We ran r2SCAN meta-GGA on ScZrAu6 (space group P4/mmm) (cell parameters taken from ScZrRh6) and found that its resistivity from phonons at 300 K (in the basal plane) is 47.72 μΩ cm, its resistivity from phonons at 300 K (along c) is 41.84 μΩ cm, its electron-phonon coupling constant λ is 0.677 and its electrons' mean free path at 300 K is 2.901 nm.
We ran r²SCAN+rVV10 on TaWCSe2 (space group P3m1) and found that its volume is 16.9 Å³ per atom.
When NbAuLi (space group Cmme) (at 12 GPa) is calculated with r2SCAN meta-GGA, the lattice constant a is 3.953 Å, the lattice constant b is 3.949 Å, the lattice constant c is 11.15 Å, the density is 11.32 g/cm³, the mean distance to the nearest neighbour is 2.604 Å and the shortest distance from Nb to its first shell of neighbours is 2.794 Å.
We ran r2SCAN meta-GGA on Au2CaSiS4 (space group Pmn2_1) (remark: without LO-TO splitting) and found that its highest zone-center phonon is 544 cm⁻¹.
We ran HSE06 hybrid DFT on Mg3Hg2O5 (space group R-3m) and found that its calculated smallest direct gap is 1.813 eV.
When PbCdSTe (space group P3m1) is calculated with r2SCAN meta-GGA, the volume is 34.3 Å³ per atom.
When L12 TiCo3 (space group Pm-3m) (-1.2% (111) biaxial strain) is calculated with MACE-MPA-0 (machine-learned potential), the energy relative to the unstrained cell is 4.201 meV/atom and the mean in-plane stress, positive in tension is -4.918 GPa.
We ran MS-PBEl on CaLa2VO6 (space group R-3) (remark: doubtful: it includes the strain energy of another functional's geometry) and found that its formation energy is -3.04 eV per atom.
We ran r2SCAN meta-GGA on GeSi5 (space group Imm2) and found that its lowest optical phonon at the zone centre (negative if imaginary) is 125.3 cm⁻¹, its mean lattice thermal conductivity at 300 K is 64.50 W/(m K) and its mean lattice thermal conductivity at 300 K with a single isotope of each element is 71.51 W/(m K).
When Pd3TeS3Se2 (space group Cm) is calculated with r2SCAN meta-GGA, the lattice constant a is 11.81 Å, the lattice constant b is 3.726 Å, the lattice constant c is 8.086 Å, the density is 6.559 g/cm³, the mean distance to the nearest neighbour is 2.479 Å and the β of the conventional cell is 94.28 °.
We ran HSE06 hybrid DFT on BaAuZn2Si (space group I4mm) and found that its lowest optical phonon at the zone centre (negative if imaginary) is 85.05 cm⁻¹.
When PtPbF6 (space group R-3) is calculated with PET-MAD-S 1.6 (machine-learned potential), the bulk modulus is 22 GPa.
We ran PET-OMat-S (machine-learned potential) on ScNbMoGa (space group P4mm) (-0.5% (110) biaxial strain) (remark: without LO-TO splitting) and found that its highest zone-center phonon is 255 cm⁻¹.
When Ga2NSb (space group Cm) is calculated with GGA-PBEsol, the lowest optical phonon at the zone centre (negative if imaginary) is 47.52 cm⁻¹.
We ran GGA-PBEsol on Nb3TiCN2 (space group Imm2) (remark: without LO-TO splitting) and found that its highest zone-center phonon is 658 cm⁻¹.
We ran HSE06 hybrid DFT on ZnSc2GeN4 (space group Pm) and found that its calculated band gap is 2.29 eV.
We ran MACE-MPA-0 (machine-learned potential) on Sr2Rh (space group Fm-3m) and found that its volume is 33.6 Å³ per atom.
We ran SevenNet-l3i5 (machine-learned potential) on Ti4C2GeZn (space group P-6m2) and found that its shear modulus (Hill average) is 69.25 GPa, its Young's modulus (Hill average) is 177.0 GPa, its elastic constant C11 is 231.4 GPa, its elastic constant C12 is 89.43 GPa, its elastic constant C13 is 83.12 GPa and its elastic constant C33 is 221.3 GPa.
When Ba2CdB2O6 (space group C2/m) is calculated with GGA-PBEsol, the lowest optical phonon at the zone centre (negative if imaginary) is 86.55 cm⁻¹, the mean electronic relative permittivity is 3.667 and the long-wavelength refractive index (mean over directions) is 1.915.
When 33R-silicon carbide (space group R3m) (ε_biax = +1% in the (11-20) plane, all other strains zero) is calculated with GGA-PBEsol, the energy relative to the unstrained cell is 3.663 meV/atom and the mean in-plane stress, positive in tension is 5.571 GPa.
When Hf2N2Se (space group Immm) is calculated with HSE03, the calculated smallest direct gap is 2.699 eV.
When B27 titanium monosilicide is calculated with GGA-PBEsol (remark: without LO-TO splitting), the highest zone-center phonon is 465 cm⁻¹.
We ran DFT-LDA on Cs2ScInI4Br2 (space group P-1) and found that its calculated smallest direct gap is 1.701 eV.
We ran GGA-PBEsol on W2NiSi (space group P4/mmm) and found that its lowest optical phonon at the zone centre (negative if imaginary) is -52.52 cm⁻¹.
When LiC2S2 (space group C2/m) is calculated with HSE06 hybrid DFT, the calculated band gap is 1.83 eV.
When AgGaSn2 (space group P4/mmm) is calculated with PET-OMat-S (machine-learned potential), the volume is 23.0 Å³ per atom.
When HfSe (space group P6_3/mmc) is calculated with GGA-PBEsol, the volume is 18.7 Å³ per atom.
We ran r2SCAN meta-GGA on GaAl3N4 (space group R-3m) (uniaxial strain ε = +1.5% along [1-100]) and found that its lowest optical phonon at the zone centre (negative if imaginary) is 149.5 cm⁻¹, its mean lattice thermal conductivity at 300 K is 18.37 W/(m K), its lattice thermal conductivity across the c axis at 300 K is 21.70 W/(m K), its lattice thermal conductivity along the c axis at 300 K is 11.71 W/(m K) and its mean lattice thermal conductivity at 300 K with a single isotope of each element is 18.48 W/(m K).
We ran HSE06+D3 on tetragonal CHN (at p = 6 GPa) and found that its lowest optical phonon at the zone centre (negative if imaginary) is 309.0 cm⁻¹.
When CdSiP2 (cadmium silicon phosphide) (space group I-42d) is calculated with GGA-PBEsol, the formation energy is -0.20 eV per atom. Experiment gives CdSiP2 (I-42d) a formation enthalpy of -108.8 kJ/mol.
When Ga3AlNAs3 (space group Cm) is calculated with DFT-LDA, the density of states within about 0.2 eV of the Fermi level is 0.062 states/eV per atom.
When Zr2Co2Ag (space group Immm) (-1.5% (001) biaxial strain) is calculated with HSE06 hybrid DFT (remark: doubtful: it relaxed to a cell whose proportions differ from the given one's by over 8%), the magnetic moment is 0.26 μB per atom.